DFT results

compound & symmetry & system & theory & remark & average electron speed at the Fermi level [10⁵ m/s] \\
\hline
ZrPd2 & I4/mmm & on the lattice of TiPd2 & WC & doubtful & 4.073 \\
CuAg2Al & I4/mmm, No. 139 & - & GGA-PBEsol & doubtful & 12.02 \\
MoAu & Pmmn & on the lattice of TaAu & DFT-LDA & doubtful & 3.462 \\
Ag2AlSn & P4/mmm, No. 123 & - & HSE & doubtful & 12.17 \\
AgPd & I41/amd, No. 141 & - & HSE & doubtful & 8.004 \\
ZrAgZn & P-6m2, No. 187 & - & LDA (VWN) & - & 4.020 \\
CdAg & R-3m, No. 166 & - & r²SCAN & doubtful & 13.55 \\
AgCu & Pm-3m, No. 221 & - & HSE12s & doubtful & 14.72 \\
SrZn2In & F-43m, No. 216 & - & LDA (VWN) & doubtful & 9.829 \\
ScZrRuCu & F-43m, No. 216 & on the lattice of ScZrRuIr & sX-LDA & doubtful & 5.271 \\
SrYAg2 & P4/mmm, No. 123 & on the lattice of SrCaAg2 & PBEsol+SOC & - & 4.161 \\
Pt3Cu & I4/mmm, No. 139 & - & DFT-LDA & doubtful & 2.579 \\
WMoAl2 & Pm, No. 6 & - & rSCAN & doubtful & 5.162 \\
AgCu3 & Pmmm & - & SCAN & doubtful & 9.809 \\
Ca3Zn & Pm-3m, No. 221 & - & DFT-LDA & doubtful & 2.559 \\
Y2SeS & R3m & - & GGA-PBEsol & doubtful & 3.517 \\